Within PBEsol, TiVGe (Ima2, No. 46) is found to have a near-Fermi-level density of states (DOS, window half-width ≈ 0.2 eV) of 0.804 states/eV per atom, a Hill-averaged shear modulus GH of 103.8 GPa, a Young's modulus E in the Hill approximation of 256.4 GPa, a Drude plasma energy ħω_p averaged over directions of 3.150 eV, a direction-averaged resistivity scaling figure of merit (ρ0λ) of 14.20 10⁻¹⁶ Ω m² and a Voigt-Reuss-Hill Poisson ratio ν_VRH of 0.235.
Within PET-MAD-S 1.6+D3(BJ) (machine-learned potential), CuGa2AsS2 (I-4m2, No. 119) (-2% strain applied along the [100] axis) is found to have a lowest ω_opt(Γ) (< 0 if imaginary) of 71.76 1/cm.
KNa2CuO2 (I4/mmm, No. 139) was studied in SevenNet-l3i5 (machine-learned potential), where its cell volume per atom equals 17.2 Å³ per atom.
Within PBEsol, Cu4AgAl5 (P4/mmm, No. 123) is found to have a cell volume per atom of 13.7 Å³ per atom.